First-principles data

r²SCAN+rVV10 run on Ta2TiO6(001) surface (P4_2/mnm, #136), 8.9 Å film finished: calculated E_gap = 0.8 eV
HLE17 run on KSmPdO3 (C2/m, #12) finished: magnetic moment = 0.8 μB/atom
LDA run on Ag2GaAl6 (C2/m), neutral O interstitial, 27-atom cell, from the pure elements (remark: doubtful: it includes the strain energy of another functional's geometry) finished: formation energy = -4.0 eV
LDA run on Nb2CuAl3 (P63/mmc), (10-10) surface, 13.3 Å film (remark: doubtful: it includes the strain energy of another functional's geometry) finished: surface energy per unit area = 2.3 J m⁻²
SevenNet-l3i5 (machine-learned potential) run on Y2CuAl3 (P6_3/mmc, #194) finished: Hill shear modulus = 31.06 GPa, Hill Young's modulus EH = 81.73 GPa, single-crystal elastic constant C11 = 112.0 GPa, single-crystal elastic constant C12 = 53.66 GPa, single-crystal elastic constant C13 = 50.67 GPa, single-crystal elastic constant C33 = 131.9 GPa
PET-MAD-S 1.6 (machine-learned potential) run on V3Au2 (I4/mmm) finished: lowest Γ-point phonon frequency excluding acoustic modes (imaginary reported as negative) = 81.12 1/cm
r²SCAN run on SrCa2Ni9 (R-3m, #166) finished: magnetic moment = 0.2 μB/atom
r²SCAN run on SrAu6Ge(11-20) surface (R-3m, #166), 6.9 Å film finished: calculated E_gap = 0.0 eV